Simulation summary

Task: estimate the SG4 result for LaO3 (space group Cmcm).
Answer: density of states within about 0.2 eV of the Fermi level 0.213 states/eV per atom

Task: estimate the PBEsol result for monoclinic LiS8 (space group Cm) (at a pressure of 1.5 GPa).
Answer: density of states within about 0.2 eV of the Fermi level 0.195 states/eV per atom

Q: What does LDA give for orthorhombic Sn4PbSi3 (space group Amm2)?
A: The density of states within about 0.2 eV of the Fermi level is 0.114 states/eV per atom.

Task: estimate the WC result for rhombohedral Ti2V2C3 (space group R3m) (at a pressure of 3 GPa).
Answer: density of states within about 0.2 eV of the Fermi level 0.479 states/eV per atom